Computed values

With HSE06, we obtain for a Si dangling bond (backed by three C) with N in place of the Si near the interface of nitrided SiO2 on the polar faces of 4H-SiC (0.7 Å into the 4H-SiC from interface 1 (4H-SiC Si face (0001), SiO2 nitrided)) (remark: one site in one model; shallow levels aren't counted) a most stable defect charge state at the valence-band edge of 4H-SiC of 1 e and a stable charge state for EF at the 4H-SiC conduction band minimum of 0.00 e.